Calculated properties

HSE06 ΔSCF gives an added N atom (bonded to 1 Si at 1.74 Å, 1 Ga at 1.94 Å, 1 Zn at 2.00 Å and 1 In at 2.17 Å; at the interface) at an O vacancy with added N (charge -1; at the interface) in a stack of SiO2 on InGaZnO4 (both amorphous) (remark: atoms' shifts narrowly missed their lab check; one small model of the interface; includes a wider rearrangement of the stack) a XPS binding energy of N 1s from the valence-band edge of amorphous InGaZnO4, with single-line calibration to experiment of 394.28 eV.
r2SCAN with HSE06 band edges predicts that the Zn_i defect in luzonite Ga0.75Al0.25As (an ordered alloy) (remark: a lower state may be missing; such peaks were too low in GaN) has an Eem (radiative h⁺ capture, initial charge +1) of 0.81 eV.
HSE06 predicts that C on O's site next to Mg on Hf's site in monoclinic HfO2 in P21/c (charge 0, spin 1, on the O site with 3 Hf at a mean 2.08 Å, about C1 symmetry, nucleus: Hf with 6 O at 2.03 to 2.28 Å and 1 C at 2.47 Å, 2.47 Å from the atom with the most spin) (remark: the ground state is unsure) has a spin density integrated over the atom's Voronoi cell of 0.086 electrons, an atomic s spin population ρs (PAW sphere) of 0.003 electrons, a p-projected spin magnetization within the atom's PAW sphere of 0.005 electrons and a d contribution to the site's PAW-sphere spin magnetisation of 0.059 electrons.
LAK on r2SCAN geometries predicts that an O atom (bonded to 2 In, 1 Ga and 1 Zn; 3.92 Å from the defect) at an O vacancy with one H 4.0 Å away (charge +1; as H on metal; the missing O was bonded to 1 In and 2 Zn; the metals nearest to the vacant site are Zn at 1.8 Å, In at 2.2 Å, Zn at 2.3 Å, In at 2.8 Å and Ga at 3.1 Å) in amorphous InGaZnO4 (cooled at 270 K/ps) (remark: such values missed their lab check; a learned potential made the glass; includes a lasting rearrangement of the glass) has a ¹⁷O QCC (C_Q) of 2.30 MHz.
transition-state theory on RPBE//r2SCAN+rVV10 predicts that the reaction AsH3(g) + Cl* → AsH2* + HCl(g) (exchange with a surface group; the molecule's H atom bonds to the surface group's Cl atom, and the rest of the molecule stays on the surface) at a surface Ga atom on otherwise clean GaP(110) surface (a neighbouring P bears H, 1.25 nm² cell) (remark: not checked against measurements; the barrier may be largely the molecule's release from another site; the products lie above the transition state) has a log10 of the reaction rate per free site (s⁻¹) from the gas phase at 1 Torr and 400 °C of -4.7, a log10 of the reaction rate per free site (s⁻¹) from the gas phase at 1 Torr and 550 °C of -3.3, a log10 of the reaction rate per free site (s⁻¹) from the gas phase at 1 Torr and 700 °C of -2.3 and a base-10 log of the elementary-step rate constant, in s⁻¹, from the adsorbed initial state at 400 °C of 4.7.
HSE06+D3(BJ) predicts that the oxygen interstitial (O_i) in the vicinity of the monolayer MoS2/a-HfO2 interface (0.1 Å into the monolayer MoS2 from interface 2, bonded to 3 Hf at charge +2, bonded to 3 Hf at charge -2) (remark: one site in one model; its depth differs with its charge; this method missed its lab check) has a Fermi-contact term A_iso for O-17, atom of highest spin density, q = -1 of -49.3 MHz.
r2SCAN+rVV10 gives layered hexagonal (held flat) ZnO with Li on 16.7% of the cation sites and Ga on 16.7% of the cation sites (stress-free, one quasi-random Zn32Li8Ga8O48 cell) (remark: the same calculation in HSE06 missed its lab check) a computed band gap (counting any defect levels) of 0.99 eV.
DD-PBE0 on r2SCAN geometries predicts that Ga interstitial in a-Ga2O3 (Fermi level at mid-gap) (remark: not checked against measurements; a learned potential made the glass) has a lowest-energy charge state of 3 e.
PBEsol on rescaled r2SCAN geometries predicts that cleavage through a sheet of C on Al sites in the (10-10) plane of AlN in P63mc (wurtzite structure, 1.62 C per nm² or 1 per 4 primitive cells of the plane, neutral cell, cut between atomic planes 1.79 Å apart, with Al and N outermost on both sides) (remark: not checked against measurements) has a W_sep(with C) − W_sep(pure) per C atom for rigid cleavage of -1.22 eV, a peak cohesive stress in unrelaxed cleavage, approximated by the stress at r2SCAN's peak-stress opening of 44.5 GPa and a relative shift of the maximum traction from the pure-crystal value, estimated at the opening of maximum traction in r2SCAN of 5.8 %.
PBEsol on HSE06 geometries predicts that the F_i-Sc_Si complex in 4H-SiC (4H polytype, charge +1, spin 1/2, on the quasi-cubic site of Si, about Cs symmetry, nucleus: Sc with 1 F at 1.88 Å, 4 C at 2.06 to 2.20 Å and 3 Si at 2.60 Å, part of the defect, 2.17 Å from the atom with the most spin) has a spin density integrated over the atom's Voronoi cell of 0.098 electrons.
ωB97X-D3(BJ) gives the gas-phase ligand exchange SiH(N(CH3)2)3 + Al(CH3)3 → SiH(CH3)(N(CH3)2)2 + Al(N(CH3)2)(CH3)2 a r(Si–N) of the reacting bond in the first reactant of 1.72 Å, a Mayer bond order of the first reactant's reacting silicon–nitrogen bond of 1.14, a Si partial charge in the first reactant (Hirshfeld scheme) of 0.41 e, a reacting Al-C bond distance in reactant 2 of 1.96 Å, a Mayer bond order of the reacting Al-C bond in the second reactant of 1.05 and a Hirshfeld atomic charge q(Al) in the second reactant of 0.59 e.
BEEF-vdW on rev-vdW-DF2 geometries gives an ordered monolayer of the aminosilane C10H12F5NSi (O-H* + R-SiMe2(NMe2) → O-SiMe2R* + HNMe2, R = pentafluorophenyl) on hydroxylated α-quartz SiO2(0001) (9.7 geminal silanols/nm²) (remark: this kind of calculation missed its lab check; at one density or more, includes a rearrangement of the surface) a most stable coverage by energy per molecule (among 1.95, 2.44 and 3.25) of 1.95 molecules/nm².